Task: estimate the PET-OMat-S (machine-learned potential) result for Fe₂Co₄AgSi [R3̄m].
Answer: modulus of rigidity (Hill average) 76.81 GPa, polycrystalline Young's modulus (Hill) 202.2 GPa, C11 319.4 GPa, C12 132.7 GPa, C13 105.9 GPa and C33 320.9 GPa